Compound; Symmetry; Method; Result
lithium technetium fluoride (Li2TcF7); C2/c; r²SCAN shifted to the HSE06 gap; "index of refraction at 3° to the a-axis for a wavelength of 589 nm 1.57; b-axis refractive index at 589 nm 1.61; RI at 589 nm (close to the ab-plane normal) 1.64"
C12H16FeN6O2S2; P-1; r²SCAN+rVV10 shifted to the HSE06 gap; "index of refraction at 38° to the a-axis for a wavelength of 589 nm 1.76; refractive index n for 589 nm light polarised at 32° to the c axis 2.06; 589 nm refractive index along an indicatrix axis inclined at 32° to b 2.22"
Au7IP10; P-62m; r²SCAN shifted to the HSE06 gap; "n(E ⊥ c) at 589 nm 4.48; c-axis refractive index at 589 nm 3.71"
Ce4HfO10; R-3m; r²SCAN shifted to the HSE06 gap; "n(E ⊥ c) at 589 nm 2.48; c-axis refractive index at 589 nm 2.51"
Ag3F8P; C222; r²SCAN+rVV10 shifted to the HSE06 gap; "refractive index along the a axis at 589 nm 1.60; b-axis refractive index at 589 nm 1.60; c-axis refractive index at 589 nm 1.61"
NASICON-type CdO24P6Zr4; -; r²SCAN shifted to the HSE06 gap; "n(E ⊥ c) at 589 nm 1.69; c-axis refractive index at 589 nm 1.70"
AgAsO4Sr; Imma; r²SCAN shifted to the HSE06 gap; "refractive index along the a axis at 589 nm 1.97; b-axis refractive index at 589 nm 1.94; c-axis refractive index at 589 nm 1.93"
Ag2O4Te; C2/c; r²SCAN shifted to the HSE06 gap; "b-axis refractive index at 589 nm 2.29; c-axis refractive index at 589 nm 2.29; refractive index along the a axis at 589 nm 2.36"
CrGeMoO6; P42nm; r²SCAN+U shifted to the HSE06 gap; "n(E ⊥ c) at 589 nm 2.56; c-axis refractive index at 589 nm 2.61"
palladium aluminum fluoride (PdAlF6); P-1; r²SCAN shifted to the HSE06 gap; "589 nm refractive index along an indicatrix axis inclined at 58° to b 1.63; 589 nm refractive index along an indicatrix axis inclined at 35° to b 1.74; refractive index n for 589 nm light polarised at 45° to the c axis 1.77"
Ca3Cu2O14Si4; C2/c; r²SCAN shifted to the HSE06 gap; "refractive index (589 nm, nearly ⊥ bc plane) 1.91; b-axis refractive index at 589 nm 2.01; refractive index n for 589 nm light polarised at 4° to the c axis 2.15"
As2O4Sr; C2; r²SCAN+rVV10 shifted to the HSE06 gap; "index of refraction at 3° to the a-axis for a wavelength of 589 nm 1.82; RI at 589 nm (close to the ab-plane normal) 1.84; b-axis refractive index at 589 nm 1.87"
disodium rhodizonate (C3NaO3); -; r²SCAN shifted to the HSE06 gap; "refractive index along the a axis at 589 nm 3.13; b-axis refractive index at 589 nm 1.47; c-axis refractive index at 589 nm 2.25"
barium magnesium silicide (Ba3MgSi2); Ibam; r²SCAN shifted to the HSE06 gap; "refractive index along the a axis at 589 nm 4.76; b-axis refractive index at 589 nm 3.79; c-axis refractive index at 589 nm 4.00"
Mn3O16P4Ti; Pm; r²SCAN+U shifted to the HSE06 gap; "refractive index n for 589 nm light polarised at 22° to the c axis 1.62; b-axis refractive index at 589 nm 1.92; index of refraction at 22° to the a-axis for a wavelength of 589 nm 1.93"
MnO8P2Sr; P-1; r²SCAN+U shifted to the HSE06 gap; "index of refraction at 46° to the a-axis for a wavelength of 589 nm 1.89; 589 nm refractive index along an indicatrix axis inclined at 41° to b 2.10; refractive index n for 589 nm light polarised at 53° to the c axis 2.16"
CrFO4Y; C2/m; r²SCAN shifted to the HSE06 gap; "b-axis refractive index at 589 nm 1.94; refractive index along the a axis at 589 nm 2.05; refractive index at 589 nm normal to the ab plane 2.08"
Rb4BeAs2; R-3m; r²SCAN+rVV10 shifted to the HSE06 gap; "n(E ⊥ c) at 589 nm 2.36; c-axis refractive index at 589 nm 2.81"
potassium platinum rhodium oxide (K2PtRh2O6); C2/m; r²SCAN shifted to the HSE06 gap; "refractive index at 589 nm normal to the ab plane 2.04; b-axis refractive index at 589 nm 2.50; refractive index along the a axis at 589 nm 2.50"
LaOS; Cmce; r²SCAN shifted to the HSE06 gap; "refractive index along the a axis at 589 nm 2.19; b-axis refractive index at 589 nm 2.43; c-axis refractive index at 589 nm 2.43"
calcium aluminum vanadium oxide (Ca2AlVO5); Cm; r²SCAN+U shifted to the HSE06 gap; "b-axis refractive index at 589 nm 1.83; refractive index at 589 nm normal to the ab plane 1.98; refractive index along the a axis at 589 nm 2.40"
C8H10ClN3O2; P-1; r²SCAN+rVV10 shifted to the HSE06 gap; "589 nm refractive index along an indicatrix axis inclined at 35° to b 1.61; index of refraction at 43° to the a-axis for a wavelength of 589 nm 1.82; refractive index n for 589 nm light polarised at 51° to the c axis 1.89"
iron aluminum chloride (FeAl2Cl8); C2/m; r²SCAN+U+rVV10 shifted to the HSE06 gap; "b-axis refractive index at 589 nm 1.71; refractive index n for 589 nm light polarised at 33° to the c axis 1.75; index of refraction at 29° to the a-axis for a wavelength of 589 nm 1.76"
Na3Si3N5; P-1; r²SCAN shifted to the HSE06 gap; "589 nm refractive index along an indicatrix axis inclined at 49° to b 1.87; index of refraction at 42° to the a-axis for a wavelength of 589 nm 1.88; index of refraction at 50° to the a-axis for a wavelength of 589 nm 1.93"